near-surface diffusion of B deeper into Al/Rh-terminated RhAl(110), B coverage 1.3 atoms/nm², from the most stable surface site to the most stable subsurface site up to 2.15 Å deep by BEEF-vdW on rescaled rev-vdW-DF2 geometries (remark: not checked against measurements; run without spin, though it may be magnetic) => ZPE-uncorrected overall barrier 0.85 eV
Janus WSSe homobilayer with atomic sequence S-W-Se-Se-W-S and stacking sequence AbA BcB from bottom to top, biaxially strained by +4%, stacking written from the bottom layer up, anion sites capitalized by r²SCAN+rVV10 (remark: not checked against measurements) => zone-center VBM energy with the top-side vacuum level set to zero -5.624 eV, layer 1 contribution to the VBM (layers counted from the bottom) 42 %, layer 2 contribution to the VBM (layers counted from the bottom) 58 %, CBM at K vs. vacuum (top surface) -4.865 eV, layer 1 character of the conduction-band minimum (bottom layer = 1) 100 %, layer 2 character of the conduction-band minimum (bottom layer = 1) 0.00 %
reaction Rh(C2H4)2(acac)* → Rh(CH3C(O)CHC(CH2)O)(C2H4)2* + H* on Rh(111) precovered with 5.7 NH per nm², 1.57 nm² cell, acac: acetylacetonate by RPBE//rev-vdW-DF2 (remark: the barrier may be far too high, as the path may not begin at the reactant's lowest pose; it binds differently on the clean surface) => TS energy shift, covered minus clean surface, gas-referenced 2.33 eV
bare (-111) surface of monoclinic ZrO2, surface Zr atom (bonded to 6 O, and to O of the adsorbate; 1.1 Å below the adsorbate-free surface's top heavy atom) beside intact adsorbed N2O, coverage = 0.75/nm2 by HSE06 ΔSCF on r²SCAN+rVV10 geometries (remark: its lab check passed, but had no case like this; its calibration, in a metal, may not carry over; less sure for a transition metal in a compound) => binding energy E_b of the zirconium 3d5/2 level with respect to the vacuum level of the surface without adsorbates (calibrated to one measured line) 187.00 eV
bare Cu2O(111), Si atom (in H2ISi; bonded to 2 H and I, and to O of the surface) of reacted SiH2I2 (split into H2ISi (on Cu and O) and I (on Cu)), coverage 0.81 per nm² by r²SCAN+rVV10 (remark: another termination may be more stable; the surface is metastable, as it has a lower form; includes a rearrangement of the slab; other products may be lower) => bond distance R(Si–H) 1.47 Å, bond distance R(Si–I) 2.58 Å, adsorbate–substrate bond distance d(Si–O) 1.64 Å, Δz above the uppermost heavy atom of the adsorbate-free surface 1.6 Å
zinc-blende ZnSe, lead on the zinc site, total magnetic moment 1 μB for q = +1 and 0 μB for q = 0 by r2SCAN meta-GGA (remark: such values missed their lab check) => emission FWHM at 0 K for electron capture in charge state +1 0.19 eV, spectral width of the emission at T = 0 K (h⁺ capture, initial q = 0) 0.17 eV
vitreous Si4O5N2, reaction Si-N + HBr → Si-Br + H-N of one molecule with one Si-N bond, local geometry of one site selected for a low transition state: Si–N 1.62 Å, Si–N–Si 142°, 4 N nearest neighbours at the attacked Si, 2 Si at the leaving N by PBE0-D3(BJ) on r²SCAN+rVV10 geometries (remark: barely checked against measurements; a learned potential made the glass; probably about 0.2 eV too low, to judge by coupled cluster on molecules; the highest of 2 saddles; the attacked bond doesn't fully break) => TS energy (relative to the isolated molecule and bare glass) -0.27 eV, activation energy relative to the molecule's lowest-energy state next to the bond 0.19 eV
NH2NH adsorbed on Mo(110) precovered with 4.5 N(CH3)2 per nm², 1.12 nm² cell by rev-vdW-DF2 (remark: this method missed its lab check on clean surfaces; the layer rearranges into a higher form than its reference, and a lower one may exist) => E_form using NH3 gas and H2 gas as references 0.60 eV, E_ads − E_ads(clean surface), positive if weaker 0.99 eV
calcium-doped o-Hf0.75Zr0.25O2 (Pbcn), dopant content 3.12% of cation sites, compensating oxygen-vacancy content 1.56% of oxygen sites, unstressed, disorder represented by a single Hf23Zr8CaO63 quasirandom cell by HSE06 on r²SCAN+rVV10 geometries (remark: not checked against measurements) => energy relative to the polar o-phase (Pca2_1) 34.2 meV per formula unit
amorphous In-Ga-Zn-O (In:Ga:Zn = 4:2:3), O atom (bonded to 2 In, 1 Ga and 1 Zn; 2.54 Å from the defect) at an O vacancy with one H 3.7 Å away (charge -1; as H on metal; the missing O was bonded to 1 In, 1 Ga and 2 Zn; the metals nearest to the vacant site are Zn at 1.6 Å, In at 2.0 Å, In at 2.2 Å, Zn at 2.3 Å and Ga at 3.0 Å) by r2SCAN meta-GGA (remark: such values missed their lab check; a learned potential made the glass; it may ionize in a larger cell; metals trap two of the electrons, and in HSE06 such forms are almost never as stable as charge +1) => ¹⁷O C_Q 2.57 MHz, asymmetry parameter η of the electric field gradient tensor 0.59
Ir(111), with a quarter layer of O in fcc hollows (2×2), Cl atom (bonded to Ge; 2.1 Å above the adsorbate-free surface's top heavy atom; one of 2 alike) of intact adsorbed GeCl4, coverage 0.98 per nm² by r²SCAN+rVV10 (remark: at best metastable, as a reacted form is lower) => bond distance R(Cl–Ge) 2.17 Å
elemental ruthenium (space group P63/mmc), ordered alloy with Mn substituting for 1 of 16 Ru atoms, cell formula Ru15Mn, SG P-6m2, charge 0, tensile axis [0001], other σ_ij = 0 by r2SCAN meta-GGA => volume strain ε_V in tension at ε = 11.2% 7.2 %, volume strain ε_V in tension at ε = 12.5% 7.9 %, volume strain ε_V in tension at ε = 15% 9.4 %, volume strain ε_V in tension at ε = 17.5% 10.9 %
amorphous In-Ga-Zn-O (In:Ga:Zn = 1:4:1), O atom (bonded to 1 In, 1 Ga and 1 Zn; 3.86 Å from the defect) at interstitial H (charge -1; as a hydroxyl; nearest metals Ga at 2.5 Å, In at 2.7 Å, In at 2.8 Å, In at 3.2 Å and Ga at 3.2 Å) by HSE06 on r²SCAN geometries (remark: such values missed their lab check; a learned potential made the glass; metals trap two of the electrons, and in HSE06 such forms are almost never as stable as charge +1) => ¹⁷O C_Q 5.27 MHz
rutile titanium(IV) oxide (space group P42/mnm), osmium on the titanium site, total magnetic moment 1 μB for q = -1 and 0 μB for q = -2 by r2SCAN meta-GGA (remark: the spin is unsure; depends on the cell's size; the host also self-traps holes; such values missed their lab check) => spectral width of the emission at T = 0 K (h⁺ capture, initial q = -2) 0.38 eV
H12Si108 model of a-Si:H with 10% H, reaction Si-Si + HCl → Si-Cl + H-Si of one molecule with one Si-Si bond, mean value for 3 representative bonds by r²SCAN+rVV10 (remark: this method missed its lab check on reaction energies; a learned potential made the glass; some cells of the glass have a lower form; many such bonds gave no path; at some sites the attacked bond doesn't fully break) => energy change on reaction, starting from the free gas and the gas-free glass (negative when favoured) 0.41 eV
the transition state of the gas-phase protolysis IrCl3 + HN(CH3)2 → Ir(N(CH3)2)Cl2 + HCl, singlet path by ωB97X-D3(BJ) => r(H–Cl) for the bond being formed 1.31 Å, Mayer bond order of the developing hydrogen–chlorine bond 0.89
zinc-blende ZnS (space group F-43m), sulfur on the zinc site, most favourable atomic arrangement for each defect charge by DD-r²SCAN (remark: not checked against measurements) => relaxation volume of the defect with charge +1, electron chemical potential at the VBM 15.5 Å3, relaxation volume of the defect with charge +1, electron chemical potential at the CBM 25.4 Å3, (dE_f/dε_∥)_min over orientations, (001) biaxial strain, tension positive, q = +1, E_F = E_VBM -87 meV/%, (dE_f/dε_∥)_max over orientations, (001) biaxial strain, tension positive, q = +1, E_F = E_VBM -11 meV/%, lowest slope of formation energy vs. tensile strain among defect orientations, uniaxial stress along [110], charge +1, Fermi level at the valence band maximum -49 meV/%, max. dE_f/dε over orientations (uniaxial stress ∥ [110], tensile ε > 0, q = +1, E_F = E_VBM) 37 meV/%
α-cristobalite SiO2(101) with a single-silanol density of 4.9 nm⁻², band of the bend of CH bonded to two C and Mg (mixed with the C-C stretch of CH bonded to two C and Mg; the highest in wavenumber of 4 such; 2 modes per cell) at the reacting site after the step O-SiMe3* + MgCp2 → O-Mg(C5H5)* + Si(C5H5)Me3 (earlier: SiMe3(NMe2) binds at O-H and loses NMe2 as HNMe2), cell area 1.6 nm² by DFT (PBEsol) (remark: not checked against measurements; the product may have lower forms; rough, from few k-points) => infrared intensity per cell, sum of the two in-plane polarizations 1.2 km/mol
bare α-Al2O3(0001), surface O atom (bonded to 3 Al, and to Al of the adsorbate; 0.2 Å below the adsorbate-free surface's top heavy atom; one of 3 alike) beside intact adsorbed AlMeCl2, coverage 0.73 per nm² by PBEsol ΔSCF on r²SCAN+rVV10 geometries (remark: its lab check passed, but had no case like this) => binding energy E_b of the oxygen 1s level with respect to the vacuum level of the surface without adsorbates (calibrated to one measured line) 536.55 eV, ΔBE(O 1s) vs. the substrate peak 1.09 eV
cubic elemental tantalum (space group Im-3m), niobium replacing tantalum at the pure edge (1/2)⟨111⟩ dislocation, slip vector 1/2⟨111⟩ on (110), line sense along ⟨112⟩, one defect per 8.0 Å of dislocation length by DFT (PBEsol) => shortest interatomic distance to Nb in the bulk crystal 2.83 Å, Löwdin partial charge of Nb in bulk material 0.05 e
a bilayer of SnSSe (Se-Sn-S from the bottom) on PtSe2 in AbC BcA stacking, sites lettered from the bottom, anions in capitals, strained to a common lattice by HSE06 on r²SCAN+rVV10 geometries (remark: not checked against measurements) => VB maximum position w.r.t. the vacuum above the slab (at 0.31 of the Γ→K segment) -6.369 eV, layer 1 contribution to the VBM (layers counted from the bottom) 84 %, layer 2 contribution to the VBM (layers counted from the bottom) 16 %, E_CBM(M) − E_vac (top side) -5.157 eV, layer 1 character of the conduction-band minimum (bottom layer = 1) 3 %, layer 2 character of the conduction-band minimum (bottom layer = 1) 97 %
wet-etch step in which HF in water breaks the Si-N bond of the SiCN cluster model SiF3-N(CH3)SiH3, 3 additional explicit H₂O, etchant at 1 mol L⁻¹, associative reaction path by ωB97M-V/SMD//B3LYP-D4 (remark: this method missed its lab check; ωB97M-V's Si-N barriers are far below those from measured etch rates) => Gibbs energy of activation at 25 °C taken as the largest increase from the reactants or any preceding minimum 49.4 kJ/mol, base-10 logarithm of the per-bond Eyring rate in s⁻¹ at 25 °C and an etchant concentration of 1 mol L⁻¹ 4.1
second transition state in the aqueous cleavage of the Si-Si bond of SiHF2-SiH3 (a cluster model of silicon) by acid hydrolysis with H3O⁺, 3 further explicit waters, etchant at 1 mol/L, associative path; at this point: Si-Si breaks and H transfer by B3LYP-D4/C-PCM => Si–Si(leaving group) distance 2.918 Å, imaginary frequency (absolute value) 177 1/cm
substrate-free film of 6 cation layers cut parallel to (0001) from a wurtzite-type ZnO crystal (P63mc), 2×2 lateral supercell (A = 36 Å²), Cl⁻ anions added on the positive polar face and H⁺ cations on the negative one, 3 per face by LDA on r²SCAN+rVV10 geometries (remark: not checked against measurements; unsure, as the film's gap is nearly or fully closed in r2SCAN+rVV10; sensitive to the arrangement of H) => E_vac(P+ face) − E_vac(P− face) 5.38 eV